Computed values

With r2SCAN, we obtain for LaMn2GeSi (I4mm) a magnetic moment of 0.00 μ_B/atom. Calculations on CrSiTeO7 (P-1) with r2SCAN+rVV10 (remark: the magnetic order is undecided) yield a magnetic moment of 0.20 μ_B/atom. With r2SCAN+rVV10, we obtain for RbTlGe2Te3 (C2) a magnetic moment of 0.00 μ_B/atom. With r2SCAN, we obtain for Ta2ON2 (Pnma) a magnetic moment of 0.00 μ_B/atom. Calculations on PdCu2Sb2 (Pmn2_1) with PBEsol yield a magnetic moment of 0.00 μ_B/atom. With r2SCAN, we obtain for Co2GaAl (P4/mmm) a magnetic moment of 0.00 μ_B/atom. With r2SCAN+rVV10, we obtain for ZnFeAuSe3 (P21) a magnetic moment of 0.00 μ_B/atom. Calculations on Ti2FeCoSi (R3m) with r2SCAN yield a magnetic moment of 0.00 μ_B/atom. With r2SCANh, we obtain for Mg3Be7H20 (P2_1) a magnetic moment of 0.00 μ_B/atom. Calculations on Yb2MoN4 (P21/c) with r2SCAN yield a magnetic moment of 0.00 μ_B/atom. Calculations on Co3Ir4Sb (P4/mmm) with r2SCAN yield a magnetic moment of 0.43 μ_B/atom. With r2SCAN, we obtain for PtGaAlO5 (Cc) a magnetic moment of 0.00 μ_B/atom.